DFT-PBEsol predicts that La$_2$YBiO$_4$Te$_2$ (space group Amm2, #38) has a Voigt–Reuss–Hill shear modulus of 35.44 GPa, an isotropic Young's modulus in the Voigt–Reuss–Hill (VRH) scheme of 92.02 GPa, a VRH Poisson's ratio of 0.298, a polycrystalline longitudinal elastic wave velocity v$_l$ of 4.114 km/s and a S-wave velocity of the polycrystalline material of 2.205 km/s.
DFT (LDA) predicts that 1T-ZrTe$_2$ (space group P$\bar{3}$m1, #164) (under uniaxial strain of +2% in the [11$\bar{2}$0] direction) has a V/N of 28 Å3/atom.
r2SCAN+D3(BJ) gives C$_6$H$_{12}$N$_3$OP (space group R3m, #160) (at a pressure of 2 GPa) an electron band mass of 0.97 m₀.
rev-vdW-DF2 predicts that VS$_2$ (space group R3m, #160) has an enthalpy of formation of -1.0 eV atom⁻¹.
DFT (LDA) predicts that C$_8$H$_4$N$_2$S$_2$ (space group P2$_1$/c, #14) (at a pressure of 4.5 GPa) has a computed VBM–CBM gap of 2.5 eV.
WC predicts that HfPt (space group Pmma, #51) has an electronic density of states near the Fermi level (within about 0.2 eV) of 0.780 states/eV per atom and an average band velocity magnitude at E$_F$ of 4.374 10⁵ m/s.
hybrid DFT (HSE06) predicts that Ga4Al3InAs6Bi2 (space group Cm) has a V/N of 26 Å3/atom.
OFR2 predicts that CsMg$_2$Cu$_2$As$_3$ (space group Pmmm, #47) has an electronic density of states near the Fermi level (within about 0.2 eV) of 0.498 states/eV per atom.
M05 predicts that MgZn$_5$S$_6$ (space group C222, #21) (under uniaxial strain of -2% in the [001] direction) has a computed VBM–CBM gap of 4.4 eV.
SevenNet-l3i5 (machine-learned potential) gives BaNiSnGe2 (space group I4mm) an enthalpy of formation of -0.4 eV atom⁻¹.
DFT-PBEsol predicts that CdGd3O (space group R-3m) (-1% uniaxial strain along [0001]) has a V/N of 22 Å3/atom.
hybrid DFT (HSE06) gives SrPbGe$_2$O$_6$ (space group Fm$\bar{3}$m, #225) (+1.5% uniaxial deformation along [111], cell otherwise fixed) a computed E$_g$ (direct) of 1.669 eV, a strain energy of 2.813 meV atom⁻¹ and a σ$_{uniaxial}$ (tensile > 0) of 5.800 GPa.